First-principles data

| formula | space group | system | theory | remark | result |
|---|---|---|---|---|---|
| Ba2Bi2O5 | P4/mmm, no. 123 | free holes | HSE06 + spin-orbit coupling | - | highest power factor over relaxation time (300 K) 2.2 ×10¹⁰ W/(m K² s); highest power factor over relaxation time (600 K) 5.2 ×10¹⁰ W/(m K² s); highest power factor over relaxation time (900 K) 7.9 ×10¹⁰ W/(m K² s) |
| Sr2Bi2O2Se3 | C2/m, no. 12 | free carriers (electrons) | HSE06 + spin-orbit coupling | - | highest power factor over relaxation time (300 K) 15 ×10¹⁰ W/(m K² s); highest power factor over relaxation time (600 K) 27 ×10¹⁰ W/(m K² s); highest power factor over relaxation time (900 K) 38 ×10¹⁰ W/(m K² s) |
| LaPS | Pnma, no. 62 | free holes | r²SCAN + spin-orbit coupling | The undoped crystal's own electrons and holes change the coefficient by 10 μV/K or more up to 10¹⁹ per cm³ at 600 K and up to 10²⁰ at 900 K, and the second set's often at heavier doping and lower temperature too. Those values, of which some even have their sign reversed, hang on the gap, and on giving electrons and holes the same relaxation time. r2SCAN usually makes a gap too narrow. HSE06 gives these bands a gap of 0.73 eV | highest power factor over relaxation time (300 K) 7.8 ×10¹⁰ W/(m K² s); highest power factor over relaxation time (600 K) 16 ×10¹⁰ W/(m K² s); highest power factor over relaxation time (900 K) 22 ×10¹⁰ W/(m K² s) |
| KMgSb | P4/nmm, no. 129 | free carriers (electrons) | HSE06 + spin-orbit coupling | - | highest power factor over relaxation time (with a coefficient of at least 100 microvolt per K, 300 K) 3.5 ×10¹⁰ W/(m K² s); highest power factor over relaxation time (with a coefficient of at least 100 microvolt per K, 600 K) 20 ×10¹⁰ W/(m K² s) |
| Cu3TaSe2S2 | Cmm2, no. 35 | free holes | HSE06 + spin-orbit coupling | - | highest power factor over relaxation time (300 K) 14 ×10¹⁰ W/(m K² s); highest power factor over relaxation time (600 K) 37 ×10¹⁰ W/(m K² s); highest power factor over relaxation time (900 K) 55 ×10¹⁰ W/(m K² s) |
| Rb3BAs2 | C2/c, no. 15 | free holes | HSE06 + spin-orbit coupling | - | highest power factor over relaxation time (300 K) 6.1 ×10¹⁰ W/(m K² s); highest power factor over relaxation time (600 K) 12 ×10¹⁰ W/(m K² s); highest power factor over relaxation time (900 K) 15 ×10¹⁰ W/(m K² s) |
| BaCa2Sb2 | P-3m1, no. 164 | free holes | r²SCAN + spin-orbit coupling | - | highest power factor over relaxation time (with a coefficient of at least 100 microvolt per K, 300 K) 5.9 ×10¹⁰ W/(m K² s) |
| Ca5P3F | P63/mcm, no. 193 | free holes | HSE06 + spin-orbit coupling | - | highest power factor over relaxation time (300 K) 2.2 ×10¹⁰ W/(m K² s); highest power factor over relaxation time (600 K) 5.8 ×10¹⁰ W/(m K² s); highest power factor over relaxation time (900 K) 10 ×10¹⁰ W/(m K² s) |